HfN (No. 194), (10-10) facet, 10.9 Å film by vdW-DF2 (remark: doubtful: it includes the strain energy of another functional's geometry) => γ_surf 1.76 J m-2